First-principles data

ScPdSn (P63mc); hybrid DFT (HSE06) (remark: doubtful: it includes the strain energy of another functional's geometry); ΔH_f -1.0 eV per atom
infinite-layer LaNiO2; DFT (PBEsol); atomic volume 13 Å³/atom
CaPtSiGe2 (I4mm), -1.2% biaxial strain in the (110) plane; PET-OMat-S (machine-learned potential) (remark: without LO-TO splitting); highest phonon wavenumber at q = 0 (without LO–TO splitting) 387 cm-1
monoclinic Na2LiO3 (Cm); DFT (PBEsol); lowest optical phonon frequency at Γ (imaginary shown as negative) 90.57 cm-1; ⟨ε_∞⟩ 2.630; zero-frequency electronic refractive index (directional average) 1.622
orthorhombic Sc2AgCu (Cmcm); DFT (r2SCAN); density of states within about 0.2 eV of the Fermi energy 0.676 states/eV per atom
tetragonal NbRu5Si4 (P4/mmm); PET-OMat-S (machine-learned potential) (remark: without LO-TO splitting); highest phonon wavenumber at q = 0 (without LO–TO splitting) 444 cm-1
rhombohedral MgYInSiO6 (R3); DFT (LDA); m_h* (harmonic average over directions) 2.444 mₑ; VRH shear modulus G 97.74 GPa; isotropic Young's modulus in the Voigt–Reuss–Hill (VRH) scheme 248.3 GPa; largest normal-mode wavenumber at the simulation cell's Brillouin-zone center 764.0 cm-1; alloy formation enthalpy from the R-3 parent compounds MgY2SiO6 and MgIn2SiO6 14.36 meV atom⁻¹; polycrystalline Poisson's ratio ν (Hill average) 0.270
monoclinic Au2Ag2In (C2/m); hybrid DFT (HSE06); ΔH_f -0.1 eV per atom
orthorhombic Ti3V (Cmcm); rev-vdW-DF2; density of states within about 0.2 eV of the Fermi energy 1.232 states/eV per atom
cubic Be4Se3O (P-43m), on the lattice of Be4S3O; AM05; lowest optical phonon frequency at Γ (imaginary shown as negative) 137.2 cm-1; ⟨ε_∞⟩ 6.563; zero-frequency electronic refractive index (directional average) 2.562; double refraction (n_e − n_o) 0.000
tetragonal WMo2Pt (P4/mmm); EAM (force field); lowest optical phonon frequency at Γ (imaginary shown as negative) 81.39 cm-1
brownmillerite-type dicalcium aluminate; r²SCAN+D3(BJ); atomic volume 11 Å³/atom
L12 Pt3Ni (Pm-3m), +4.5% shear strain between [110] and [001]; r²SCAN+rVV10 (remark: doubtful); magnetic moment per atom 0.4 Bohr magnetons per atom
WMo3S6Te2 (P3m1), +1.2% biaxial strain in the (0001) plane; rVV10; atomic volume 21 Å³/atom
Sc3As2S (Immm), -2% biaxial strain in the (100) plane; hybrid DFT (HSE06); atomic volume 19 Å³/atom
AuSnSb (P3m1); DFT (r2SCAN); density of states within about 0.2 eV of the Fermi energy 0.428 states/eV per atom; ⟨v_F⟩ 11.48 10⁵ m/s
BaCa2SiO5 (P-42m); DFT (r2SCAN); ΔH_f -3.1 eV per atom
trigonal Si3C (P3m1), at 12 GPa; DFT (PBEsol); atomic volume 12 Å³/atom
trigonal Mg2ZnP2 (P3m1); DFT (PBEsol); atomic volume 18 Å³/atom
orthorhombic CdZn3Se3Te (Pmm2), +2.4% uniaxial strain along [010]; Stillinger-Weber (force field); strain energy E_s 3.867 meV atom⁻¹; tension-positive uniaxial stress 1.994 GPa
orthorhombic HfZr2VN4 (Pmmm); DFT (PBEsol); ΔH_f -1.7 eV per atom
tetragonal CaCu3Si (I4mm); PET-OMat-S (machine-learned potential); ΔH_f -0.2 eV per atom
rhombohedral ordered Ge0.75Sn0.25 (R3m); DFT (PBEsol); atomic volume 26 Å³/atom
rhombohedral AlBP2 (R3m), +2% uniaxial strain along [0001], other dimensions held; DFT (r2SCAN); lowest optical phonon frequency at Γ (imaginary shown as negative) 151.1 cm-1
orthorhombic IrPS (Pmn21); DFT (r2SCAN); electron effective mass 0.48 mₑ
monoclinic AgAu5Zn4 (C2/m); hybrid DFT (HSE06); ΔH_f -0.2 eV per atom
rhombohedral In4NP3 (R3m), +1% biaxial strain in the (0001) plane; PET-OMAD-S (machine-learned potential); strain energy E_s 1.958 meV atom⁻¹; mean biaxial stress (tension positive) 1.365 GPa
hexagonal dihafnium sulfide (Hf2S) (P63/mmc); hybrid DFT (HSE06); atomic volume 19 Å³/atom
Mg3Mn2FePt6 (Cmmm); MACE-MPA-0 (machine-learned potential) (remark: not the ground state); bulk modulus B_0 144 GPa
orthorhombic Cr2FeAl (Pmmm), -2.4% biaxial strain in the (001) plane; DFT (PBEsol); atomic volume 11 Å³/atom
ScAlN2 (P3m1), +1% biaxial strain in the (11-20) plane; DFT (r2SCAN); strain energy E_s 2.006 meV atom⁻¹; mean biaxial stress (tension positive) 2.697 GPa
orthorhombic barium tetrafluorostannate (BaSnF4) (Amm2); WC; theoretical electronic band gap 3.2 eV